Formula  Method  Remark  Result  expt.
CdTe(100) deposited on Ba2ZrO4(001)  r2SCAN+rVV10  -  work of interfacial separation 0.62 J m-2; minimum atom–atom distance between film and substrate 2.17 Å; interface dipole 2.29 eV  -
P63/mmc Nb2AlC(0001) on Pmc21 AlGaN2(100) [wurtzite (11-20)]  r2SCAN+rVV10  this method failed a lab check: work of separation  work of interfacial separation 3.31 J m-2  -
cubic ZnS(110) deposited on Mg2Sn(110)  r2SCAN+rVV10  -  work of interfacial separation 0.58 J m-2; minimum atom–atom distance between film and substrate 2.42 Å; interface dipole 1.17 eV  -
Cu(111) in contact with Sr-terminated SrHfO3(010)  r2SCAN+rVV10  this method failed a lab check: a work of adhesion's change between two substrates  work of separation (WoS) 1.13 J m-2; work of adhesion (capped at twice the metal surface energy) 1.13 J m-2; contact angle 113 °  -
P-4m2 AlInP2(100) [zincblende (110)] on Pnma PbBi2S4(001)  r2SCAN+rVV10  -  work of interfacial separation 0.99 J m-2; minimum atom–atom distance between film and substrate 2.28 Å; interface dipole -0.35 eV  -
Bi2MgO6(100) deposited on AlN(10-10)  r2SCAN+rVV10  -  work of interfacial separation 2.73 J m-2; minimum atom–atom distance between film and substrate 1.79 Å; interface dipole 1.72 eV  -
cubic CdSe(110) deposited on CdSnAs2(110)  r2SCAN+rVV10  -  work of separation (WoS) 1.08 J m-2; d_min across the interface 2.58 Å; interface dipole 0.20 eV  -
Fm-3m Co2MnAl(100) on Fm-3m Ni(100)  r2SCAN+rVV10  -  work of interfacial separation 4.33 J m-2; minimum atom–atom distance between film and substrate 2.32 Å; contact potential difference Φ(film) − Φ(substrate) -0.73 eV  -
Fd-3m HfMo2(111) on Fm-3m NdSb(100)  r2SCAN+rVV10  -  work of interfacial separation 2.43 J m-2; minimum atom–atom distance between film and substrate 2.70 Å; contact potential difference Φ(film) − Φ(substrate) 0.79 eV  -
LaMg2(100) deposited on ScAl3(100)  r2SCAN+rVV10  -  work of interfacial separation 2.03 J m-2; minimum atom–atom distance between film and substrate 2.83 Å; contact potential difference Φ(film) − Φ(substrate) -1.54 eV  -
HfIr3(100) deposited on tetragonal ZrO2(001)  r2SCAN+rVV10  this method failed a lab check: work of separation  work of interfacial separation 2.58 J m-2  -
Ni(111) on ZrO2(−111) (baddeleyite structure)  r2SCAN+rVV10  this method failed a lab check: a work of adhesion's change between two substrates  work of separation (WoS) 1.50 J m-2; work of adhesion (capped at twice the metal surface energy) 1.50 J m-2; contact angle 113 °  Ni on ZrO2: work of adhesion = 0.9 J/m² (liquid metal)